Calculated properties

Formula, Symmetry, Case, Functional, Result
InGaNAs, No. 160, -3% axial strain in the [11-20] direction, PBEsol, lattice parameter c 19.98 Å; density ρ 6.155 g cm⁻³; mean nearest-neighbour distance 2.220 Å; shortest bond length from In to its first coordination sphere 2.175 Å; distance from In to its farthest first-shell neighbor 2.175 Å; mean transverse normal strain 0.877 %
AuNi2SbO4, P2/m, -, PBEsol, average Ni-site bond length (4 nearest neighbors) 1.892 Å